Relaxed structures from a DFT study of adsorbed atomic F on the (111) surface of Rh (Fm-3m); unreconstructed, with the B step (close-packed, with a triangular microfacet), on the vicinal (332) surface with terraces 12.3 Å wide, one F per 8.0 Å of step

They can include metastable forms, forms that only their symmetry keeps from distorting, and reference structures, such as a clean host or a free molecule. Many lattices were held, and may come from another functional.

A slab (1 F and 81 Rh atoms), relaxed in PBEsol with the first 39 atoms held:
82
Lattice="8.0059 0 0 0 12.5169 0 0 0 24.5" pbc="T T F"
Rh 1.334 7.965 5.52
Rh 4.003 7.965 5.52
Rh 6.672 7.965 5.52
Rh 0 10.241 5.922
Rh 2.669 10.241 5.922
Rh 5.337 10.241 5.922
Rh 1.334 0 6.325
Rh 4.003 0 6.325
Rh 6.672 0 6.325
Rh 0 2.276 6.727
Rh 2.669 2.276 6.727
Rh 5.337 2.276 6.727
Rh 1.334 4.552 7.129
Rh 4.003 4.552 7.129
Rh 6.672 4.552 7.129
Rh 0 6.827 7.532
Rh 2.669 6.827 7.532
Rh 5.337 6.827 7.532
Rh 1.334 9.103 7.934
Rh 4.003 9.103 7.934
Rh 6.672 9.103 7.934
Rh 0 11.379 8.336
Rh 2.669 11.379 8.336
Rh 5.337 11.379 8.336
Rh 1.334 1.138 8.738
Rh 4.003 1.138 8.738
Rh 6.672 1.138 8.738
Rh 0 3.414 9.141
Rh 2.669 3.414 9.141
Rh 5.337 3.414 9.141
Rh 1.334 5.69 9.543
Rh 4.003 5.69 9.543
Rh 6.672 5.69 9.543
Rh 0 7.965 9.945
Rh 2.669 7.965 9.945
Rh 5.337 7.965 9.945
Rh 1.334 10.241 10.348
Rh 4.003 10.241 10.348
Rh 6.672 10.241 10.348
Rh 2.674 12.513 10.734
Rh 5.337 12.511 10.731
Rh 8.001 12.513 10.734
Rh 1.334 2.268 11.146
Rh 4.006 2.27 11.147
Rh 6.669 2.27 11.147
Rh 0 4.527 11.549
Rh 2.669 4.527 11.549
Rh 5.337 4.526 11.551
Rh 1.334 6.792 11.95
Rh 4.003 6.789 11.955
Rh 6.671 6.789 11.955
Rh 5.337 9.081 12.341
Rh 2.671 9.089 12.355
Rh 8.003 9.089 12.355
Rh 1.334 11.367 12.722
Rh 3.996 11.352 12.758
Rh 6.679 11.352 12.758
Rh 0.011 1.108 13.134
Rh 2.658 1.108 13.134
Rh 5.337 1.111 13.115
Rh 1.334 3.404 13.535
Rh 4.002 3.404 13.535
Rh 6.672 3.404 13.535
Rh 2.669 5.718 14.003
Rh 5.337 5.72 14.007
Rh 8.005 5.718 14.003
Rh 1.334 7.952 14.31
Rh 4.008 7.965 14.324
Rh 6.667 7.965 14.324
Rh 2.674 10.235 14.736
Rh 5.337 10.23 14.707
Rh 8.001 10.235 14.736
Rh 1.334 -0.001 15.133
Rh 4.024 0.019 15.102
Rh 6.65 0.019 15.102
Rh 2.67 2.255 15.498
Rh 5.337 2.252 15.498
Rh 8.005 2.255 15.498
Rh 1.334 4.466 15.857
Rh 4.001 4.462 15.856
Rh 6.673 4.462 15.856
F 1.334 10.704 16.486

A slab (1 F and 81 Rh atoms), relaxed in PBEsol with the first 39 atoms held:
82
Lattice="8.0059 0 0 0 12.5169 0 0 0 24.5" pbc="T T F"
Rh 1.334 7.965 5.52
Rh 4.003 7.965 5.52
Rh 6.672 7.965 5.52
Rh 0 10.241 5.922
Rh 2.669 10.241 5.922
Rh 5.337 10.241 5.922
Rh 1.334 0 6.325
Rh 4.003 0 6.325
Rh 6.672 0 6.325
Rh 0 2.276 6.727
Rh 2.669 2.276 6.727
Rh 5.337 2.276 6.727
Rh 1.334 4.552 7.129
Rh 4.003 4.552 7.129
Rh 6.672 4.552 7.129
Rh 0 6.827 7.532
Rh 2.669 6.827 7.532
Rh 5.337 6.827 7.532
Rh 1.334 9.103 7.934
Rh 4.003 9.103 7.934
Rh 6.672 9.103 7.934
Rh 0 11.379 8.336
Rh 2.669 11.379 8.336
Rh 5.337 11.379 8.336
Rh 1.334 1.138 8.738
Rh 4.003 1.138 8.738
Rh 6.672 1.138 8.738
Rh 0 3.414 9.141
Rh 2.669 3.414 9.141
Rh 5.337 3.414 9.141
Rh 1.334 5.69 9.543
Rh 4.003 5.69 9.543
Rh 6.672 5.69 9.543
Rh 0 7.965 9.945
Rh 2.669 7.965 9.945
Rh 5.337 7.965 9.945
Rh 1.334 10.241 10.348
Rh 4.003 10.241 10.348
Rh 6.672 10.241 10.348
Rh 0 12.511 10.729
Rh 2.673 12.513 10.74
Rh 5.333 12.513 10.74
Rh 1.34 2.268 11.15
Rh 4.003 2.279 11.14
Rh 6.666 2.268 11.15
Rh 0 4.527 11.55
Rh 2.668 4.524 11.553
Rh 5.338 4.524 11.553
Rh 1.333 6.791 11.952
Rh 4.003 6.785 11.951
Rh 6.673 6.791 11.952
Rh 2.669 9.08 12.342
Rh 5.337 9.08 12.342
Rh 0 9.096 12.378
Rh 1.334 11.362 12.739
Rh 4.003 11.358 12.748
Rh 6.672 11.362 12.739
Rh 0 1.11 13.117
Rh 2.653 1.093 13.158
Rh 5.353 1.093 13.158
Rh 1.334 3.402 13.536
Rh 4.003 3.397 13.53
Rh 6.672 3.402 13.536
Rh 0 5.715 14.001
Rh 2.668 5.717 14.003
Rh 5.338 5.717 14.003
Rh 1.34 7.959 14.324
Rh 4.003 7.957 14.325
Rh 6.665 7.959 14.324
Rh 0 10.199 14.715
Rh 2.685 10.214 14.706
Rh 5.321 10.214 14.706
Rh 1.364 0.015 15.129
Rh 4.003 0.002 15.117
Rh 6.642 0.015 15.129
Rh 0 2.277 15.499
Rh 2.673 2.259 15.503
Rh 5.332 2.259 15.503
Rh 1.337 4.473 15.857
Rh 4.003 4.465 15.858
Rh 6.668 4.473 15.857
F 0 11.547 16.556

A slab (1 F and 81 Rh atoms), relaxed in PBEsol with the first 39 atoms held:
82
Lattice="8.0059 0 0 0 12.5169 0 0 0 24.5" pbc="T T F"
Rh 1.334 7.965 5.52
Rh 4.003 7.965 5.52
Rh 6.672 7.965 5.52
Rh 0 10.241 5.922
Rh 2.669 10.241 5.922
Rh 5.337 10.241 5.922
Rh 1.334 0 6.325
Rh 4.003 0 6.325
Rh 6.672 0 6.325
Rh 0 2.276 6.727
Rh 2.669 2.276 6.727
Rh 5.337 2.276 6.727
Rh 1.334 4.552 7.129
Rh 4.003 4.552 7.129
Rh 6.672 4.552 7.129
Rh 0 6.827 7.532
Rh 2.669 6.827 7.532
Rh 5.337 6.827 7.532
Rh 1.334 9.103 7.934
Rh 4.003 9.103 7.934
Rh 6.672 9.103 7.934
Rh 0 11.379 8.336
Rh 2.669 11.379 8.336
Rh 5.337 11.379 8.336
Rh 1.334 1.138 8.738
Rh 4.003 1.138 8.738
Rh 6.672 1.138 8.738
Rh 0 3.414 9.141
Rh 2.669 3.414 9.141
Rh 5.337 3.414 9.141
Rh 1.334 5.69 9.543
Rh 4.003 5.69 9.543
Rh 6.672 5.69 9.543
Rh 0 7.965 9.945
Rh 2.669 7.965 9.945
Rh 5.337 7.965 9.945
Rh 1.334 10.241 10.348
Rh 4.003 10.241 10.348
Rh 6.672 10.241 10.348
Rh 0 12.508 10.733
Rh 2.669 12.506 10.736
Rh 5.337 12.508 10.733
Rh 1.332 2.262 11.134
Rh 4.005 2.262 11.134
Rh 6.672 2.267 11.142
Rh 2.669 4.515 11.549
Rh 0.001 4.525 11.553
Rh 5.336 4.525 11.553
Rh 1.334 6.786 11.956
Rh 4.003 6.786 11.956
Rh 6.672 6.785 11.964
Rh 0 9.083 12.343
Rh 2.669 9.081 12.342
Rh 5.337 9.083 12.343
Rh 1.336 11.363 12.747
Rh 4.002 11.363 12.747
Rh 6.672 11.363 12.745
Rh 0.001 1.114 13.125
Rh 2.669 1.123 13.119
Rh 5.336 1.114 13.125
Rh 6.672 3.398 13.531
Rh 1.331 3.411 13.553
Rh 4.006 3.411 13.553
Rh 0.009 5.713 14.012
Rh 2.669 5.712 13.978
Rh 5.329 5.713 14.012
Rh 1.332 7.972 14.324
Rh 4.006 7.972 14.324
Rh 6.672 7.973 14.329
Rh 0 10.235 14.712
Rh 2.669 10.229 14.711
Rh 5.337 10.235 14.712
Rh 1.332 0.002 15.107
Rh 4.006 0.002 15.107
Rh 6.672 0.01 15.106
Rh 0.006 2.244 15.5
Rh 2.669 2.231 15.489
Rh 5.331 2.244 15.5
Rh 6.672 4.45 15.85
Rh 1.308 4.479 15.91
Rh 4.029 4.479 15.91
F 2.669 5.032 17.386

A slab (1 F and 81 Rh atoms), relaxed in PBEsol with the first 39 atoms held:
82
Lattice="8.0059 0 0 0 12.5169 0 0 0 24.5" pbc="T T F"
Rh 1.334 7.965 5.52
Rh 4.003 7.965 5.52
Rh 6.672 7.965 5.52
Rh 0 10.241 5.922
Rh 2.669 10.241 5.922
Rh 5.337 10.241 5.922
Rh 1.334 0 6.325
Rh 4.003 0 6.325
Rh 6.672 0 6.325
Rh 0 2.276 6.727
Rh 2.669 2.276 6.727
Rh 5.337 2.276 6.727
Rh 1.334 4.552 7.129
Rh 4.003 4.552 7.129
Rh 6.672 4.552 7.129
Rh 0 6.827 7.532
Rh 2.669 6.827 7.532
Rh 5.337 6.827 7.532
Rh 1.334 9.103 7.934
Rh 4.003 9.103 7.934
Rh 6.672 9.103 7.934
Rh 0 11.379 8.336
Rh 2.669 11.379 8.336
Rh 5.337 11.379 8.336
Rh 1.334 1.138 8.738
Rh 4.003 1.138 8.738
Rh 6.672 1.138 8.738
Rh 0 3.414 9.141
Rh 2.669 3.414 9.141
Rh 5.337 3.414 9.141
Rh 1.334 5.69 9.543
Rh 4.003 5.69 9.543
Rh 6.672 5.69 9.543
Rh 0 7.965 9.945
Rh 2.669 7.965 9.945
Rh 5.337 7.965 9.945
Rh 1.334 10.241 10.348
Rh 4.003 10.241 10.348
Rh 6.672 10.241 10.348
Rh 2.67 12.506 10.734
Rh 5.337 12.508 10.734
Rh 8.005 12.506 10.734
Rh 1.334 2.25 11.113
Rh 4.002 2.266 11.143
Rh 6.672 2.266 11.143
Rh 5.337 4.526 11.55
Rh 0.004 4.518 11.551
Rh 2.664 4.518 11.551
Rh 1.334 6.787 11.956
Rh 3.999 6.784 11.964
Rh 6.675 6.784 11.964
Rh 2.67 9.084 12.344
Rh 5.337 9.081 12.344
Rh 8.005 9.084 12.344
Rh 1.334 11.366 12.749
Rh 4.002 11.365 12.749
Rh 6.672 11.365 12.749
Rh 0.004 1.123 13.122
Rh 2.665 1.123 13.122
Rh 5.337 1.115 13.123
Rh 4.003 3.405 13.538
Rh 6.671 3.405 13.538
Rh 1.334 3.419 13.561
Rh 0.008 5.706 14.013
Rh 2.661 5.706 14.013
Rh 5.337 5.722 14.007
Rh 1.334 7.975 14.322
Rh 4.004 7.974 14.328
Rh 6.67 7.974 14.328
Rh 0.001 10.234 14.714
Rh 2.668 10.234 14.714
Rh 5.337 10.239 14.714
Rh 1.334 0.005 15.106
Rh 4.002 0.011 15.11
Rh 6.673 0.011 15.11
Rh 5.337 2.239 15.499
Rh 0.01 2.254 15.495
Rh 2.659 2.254 15.495
Rh 1.334 4.485 15.924
Rh 4.031 4.454 15.859
Rh 6.644 4.454 15.859
F 1.334 5.163 17.705

A slab (1 F and 81 Rh atoms), relaxed in PBEsol with the first 39 atoms held:
82
Lattice="8.0059 0 0 0 12.5169 0 0 0 24.5" pbc="T T F"
Rh 1.334 7.965 5.52
Rh 4.003 7.965 5.52
Rh 6.672 7.965 5.52
Rh 0 10.241 5.922
Rh 2.669 10.241 5.922
Rh 5.337 10.241 5.922
Rh 1.334 0 6.325
Rh 4.003 0 6.325
Rh 6.672 0 6.325
Rh 0 2.276 6.727
Rh 2.669 2.276 6.727
Rh 5.337 2.276 6.727
Rh 1.334 4.552 7.129
Rh 4.003 4.552 7.129
Rh 6.672 4.552 7.129
Rh 0 6.827 7.532
Rh 2.669 6.827 7.532
Rh 5.337 6.827 7.532
Rh 1.334 9.103 7.934
Rh 4.003 9.103 7.934
Rh 6.672 9.103 7.934
Rh 0 11.379 8.336
Rh 2.669 11.379 8.336
Rh 5.337 11.379 8.336
Rh 1.334 1.138 8.738
Rh 4.003 1.138 8.738
Rh 6.672 1.138 8.738
Rh 0 3.414 9.141
Rh 2.669 3.414 9.141
Rh 5.337 3.414 9.141
Rh 1.334 5.69 9.543
Rh 4.003 5.69 9.543
Rh 6.672 5.69 9.543
Rh 0 7.965 9.945
Rh 2.669 7.965 9.945
Rh 5.337 7.965 9.945
Rh 1.334 10.241 10.348
Rh 4.003 10.241 10.348
Rh 6.672 10.241 10.348
Rh 0 12.51 10.731
Rh 2.671 12.505 10.736
Rh 5.335 12.505 10.736
Rh 1.335 2.266 11.143
Rh 4.003 2.264 11.145
Rh 6.67 2.266 11.143
Rh 0 4.523 11.537
Rh 2.669 4.525 11.549
Rh 5.337 4.525 11.549
Rh 1.335 6.79 11.964
Rh 4.003 6.783 11.956
Rh 6.671 6.79 11.964
Rh 0 9.086 12.324
Rh 2.655 9.062 12.374
Rh 5.351 9.062 12.374
Rh 1.336 11.364 12.745
Rh 4.003 11.356 12.742
Rh 6.67 11.364 12.745
Rh 0 1.107 13.123
Rh 2.669 1.113 13.123
Rh 5.337 1.113 13.123
Rh 1.335 3.397 13.533
Rh 4.003 3.4 13.535
Rh 6.671 3.397 13.533
Rh 0 5.672 13.958
Rh 2.674 5.708 14.01
Rh 5.332 5.708 14.01
Rh 4.003 7.964 14.327
Rh 1.329 7.987 14.368
Rh 6.677 7.987 14.368
Rh 2.678 10.245 14.712
Rh 5.328 10.245 14.712
Rh 0 10.271 14.699
Rh 1.337 0.01 15.111
Rh 4.003 0.006 15.11
Rh 6.669 0.01 15.111
Rh 0 2.242 15.498
Rh 2.668 2.245 15.501
Rh 5.338 2.245 15.501
Rh 1.331 4.455 15.855
Rh 4.003 4.458 15.861
Rh 6.675 4.455 15.855
F 0 7.757 16.045

A slab (1 F and 81 Rh atoms), relaxed in PBEsol with the first 39 atoms held:
82
Lattice="8.0059 0 0 0 12.5169 0 0 0 24.5" pbc="T T F"
Rh 1.334 7.965 5.52
Rh 4.003 7.965 5.52
Rh 6.672 7.965 5.52
Rh 0 10.241 5.922
Rh 2.669 10.241 5.922
Rh 5.337 10.241 5.922
Rh 1.334 0 6.325
Rh 4.003 0 6.325
Rh 6.672 0 6.325
Rh 0 2.276 6.727
Rh 2.669 2.276 6.727
Rh 5.337 2.276 6.727
Rh 1.334 4.552 7.129
Rh 4.003 4.552 7.129
Rh 6.672 4.552 7.129
Rh 0 6.827 7.532
Rh 2.669 6.827 7.532
Rh 5.337 6.827 7.532
Rh 1.334 9.103 7.934
Rh 4.003 9.103 7.934
Rh 6.672 9.103 7.934
Rh 0 11.379 8.336
Rh 2.669 11.379 8.336
Rh 5.337 11.379 8.336
Rh 1.334 1.138 8.738
Rh 4.003 1.138 8.738
Rh 6.672 1.138 8.738
Rh 0 3.414 9.141
Rh 2.669 3.414 9.141
Rh 5.337 3.414 9.141
Rh 1.334 5.69 9.543
Rh 4.003 5.69 9.543
Rh 6.672 5.69 9.543
Rh 0 7.965 9.945
Rh 2.669 7.965 9.945
Rh 5.337 7.965 9.945
Rh 1.334 10.241 10.348
Rh 4.003 10.241 10.348
Rh 6.672 10.241 10.348
Rh 0 12.508 10.736
Rh 2.669 12.509 10.734
Rh 5.337 12.509 10.734
Rh 1.336 2.264 11.134
Rh 4.003 2.267 11.144
Rh 6.67 2.264 11.134
Rh 0 4.518 11.547
Rh 2.667 4.526 11.555
Rh 5.338 4.526 11.555
Rh 1.336 6.789 11.958
Rh 4.003 6.784 11.966
Rh 6.67 6.789 11.958
Rh 0 9.085 12.342
Rh 2.671 9.083 12.345
Rh 5.335 9.083 12.345
Rh 1.336 11.364 12.746
Rh 4.003 11.365 12.748
Rh 6.67 11.364 12.746
Rh 0 1.122 13.12
Rh 2.668 1.117 13.125
Rh 5.338 1.117 13.125
Rh 4.003 3.402 13.534
Rh 1.335 3.41 13.555
Rh 6.67 3.41 13.555
Rh 0 5.713 13.98
Rh 2.657 5.713 14.016
Rh 5.349 5.713 14.016
Rh 1.336 7.977 14.325
Rh 4.003 7.97 14.331
Rh 6.669 7.977 14.325
Rh 0 10.235 14.711
Rh 2.668 10.235 14.713
Rh 5.338 10.235 14.713
Rh 1.338 0.003 15.108
Rh 4.003 0.011 15.108
Rh 6.668 0.003 15.108
Rh 0 2.23 15.491
Rh 2.661 2.244 15.502
Rh 5.345 2.244 15.502
Rh 1.364 4.478 15.914
Rh 4.003 4.452 15.853
Rh 6.642 4.478 15.914
F 0 4.966 17.41

A slab (1 F and 81 Rh atoms), relaxed in PBEsol with the first 39 atoms held:
82
Lattice="8.0059 0 0 0 12.5169 0 0 0 24.5" pbc="T T F"
Rh 1.334 7.965 5.52
Rh 4.003 7.965 5.52
Rh 6.672 7.965 5.52
Rh 0 10.241 5.922
Rh 2.669 10.241 5.922
Rh 5.337 10.241 5.922
Rh 1.334 0 6.325
Rh 4.003 0 6.325
Rh 6.672 0 6.325
Rh 0 2.276 6.727
Rh 2.669 2.276 6.727
Rh 5.337 2.276 6.727
Rh 1.334 4.552 7.129
Rh 4.003 4.552 7.129
Rh 6.672 4.552 7.129
Rh 0 6.827 7.532
Rh 2.669 6.827 7.532
Rh 5.337 6.827 7.532
Rh 1.334 9.103 7.934
Rh 4.003 9.103 7.934
Rh 6.672 9.103 7.934
Rh 0 11.379 8.336
Rh 2.669 11.379 8.336
Rh 5.337 11.379 8.336
Rh 1.334 1.138 8.738
Rh 4.003 1.138 8.738
Rh 6.672 1.138 8.738
Rh 0 3.414 9.141
Rh 2.669 3.414 9.141
Rh 5.337 3.414 9.141
Rh 1.334 5.69 9.543
Rh 4.003 5.69 9.543
Rh 6.672 5.69 9.543
Rh 0 7.965 9.945
Rh 2.669 7.965 9.945
Rh 5.337 7.965 9.945
Rh 1.334 10.241 10.348
Rh 4.003 10.241 10.348
Rh 6.672 10.241 10.348
Rh 5.337 0 10.726
Rh 2.674 12.508 10.737
Rh 8 12.508 10.737
Rh 1.334 2.268 11.144
Rh 4.004 2.265 11.148
Rh 6.671 2.265 11.148
Rh 0.003 4.528 11.548
Rh 2.666 4.528 11.548
Rh 5.337 4.524 11.547
Rh 1.334 6.805 11.989
Rh 4.003 6.785 11.955
Rh 6.671 6.785 11.955
Rh 2.67 9.084 12.334
Rh 5.337 9.078 12.339
Rh 8.005 9.084 12.334
Rh 1.334 11.365 12.738
Rh 3.986 11.342 12.78
Rh 6.689 11.342 12.78
Rh 0 1.112 13.123
Rh 2.669 1.112 13.123
Rh 5.337 1.103 13.119
Rh 1.334 3.4 13.536
Rh 4.004 3.402 13.536
Rh 6.671 3.402 13.536
Rh 2.674 5.707 14.008
Rh 5.337 5.707 14.005
Rh 8.001 5.707 14.008
Rh 1.334 7.939 14.322
Rh 4.02 7.955 14.318
Rh 6.654 7.955 14.318
Rh 2.697 10.246 14.734
Rh 5.337 10.228 14.713
Rh 7.978 10.246 14.734
Rh 1.334 0.033 15.104
Rh 4.007 0.014 15.112
Rh 6.667 0.014 15.112
Rh 2.672 2.249 15.501
Rh 5.337 2.244 15.501
Rh 8.003 2.249 15.501
Rh 1.334 4.458 15.86
Rh 4.001 4.459 15.859
Rh 6.673 4.459 15.859
F 1.334 9.299 16.171

A slab (1 F and 81 Rh atoms), relaxed in PBEsol with the first 39 atoms held:
82
Lattice="8.0059 0 0 0 12.5169 0 0 0 24.5" pbc="T T F"
Rh 1.334 7.965 5.52
Rh 4.003 7.965 5.52
Rh 6.672 7.965 5.52
Rh 0 10.241 5.922
Rh 2.669 10.241 5.922
Rh 5.337 10.241 5.922
Rh 1.334 0 6.325
Rh 4.003 0 6.325
Rh 6.672 0 6.325
Rh 0 2.276 6.727
Rh 2.669 2.276 6.727
Rh 5.337 2.276 6.727
Rh 1.334 4.552 7.129
Rh 4.003 4.552 7.129
Rh 6.672 4.552 7.129
Rh 0 6.827 7.532
Rh 2.669 6.827 7.532
Rh 5.337 6.827 7.532
Rh 1.334 9.103 7.934
Rh 4.003 9.103 7.934
Rh 6.672 9.103 7.934
Rh 0 11.379 8.336
Rh 2.669 11.379 8.336
Rh 5.337 11.379 8.336
Rh 1.334 1.138 8.738
Rh 4.003 1.138 8.738
Rh 6.672 1.138 8.738
Rh 0 3.414 9.141
Rh 2.669 3.414 9.141
Rh 5.337 3.414 9.141
Rh 1.334 5.69 9.543
Rh 4.003 5.69 9.543
Rh 6.672 5.69 9.543
Rh 0 7.965 9.945
Rh 2.669 7.965 9.945
Rh 5.337 7.965 9.945
Rh 1.334 10.241 10.348
Rh 4.003 10.241 10.348
Rh 6.672 10.241 10.348
Rh 0 12.51 10.737
Rh 2.673 12.512 10.731
Rh 5.332 12.512 10.731
Rh 1.334 2.269 11.144
Rh 6.671 2.269 11.144
Rh 4.003 2.266 11.15
Rh 2.668 4.526 11.549
Rh 5.338 4.526 11.549
Rh 0 4.527 11.55
Rh 1.334 6.791 11.955
Rh 4.003 6.786 11.953
Rh 6.672 6.791 11.955
Rh 2.668 9.084 12.339
Rh 5.338 9.084 12.339
Rh 0 9.09 12.363
Rh 4.003 11.366 12.743
Rh 1.322 11.352 12.771
Rh 6.684 11.352 12.771
Rh 0 1.112 13.124
Rh 2.666 1.111 13.123
Rh 5.34 1.111 13.123
Rh 1.335 3.403 13.537
Rh 4.003 3.407 13.538
Rh 6.671 3.403 13.537
Rh 0 5.717 14.003
Rh 2.67 5.714 14.005
Rh 5.336 5.714 14.005
Rh 1.347 7.957 14.318
Rh 4.003 7.965 14.323
Rh 6.659 7.957 14.318
Rh 2.686 10.235 14.704
Rh 5.32 10.235 14.704
Rh 0 10.233 14.779
Rh 1.343 0.021 15.108
Rh 4.003 0.01 15.108
Rh 6.663 0.021 15.108
Rh 2.666 2.249 15.502
Rh 5.34 2.249 15.502
Rh 0 2.251 15.5
Rh 1.333 4.463 15.858
Rh 4.003 4.459 15.858
Rh 6.673 4.463 15.858
F 0 9.732 16.65
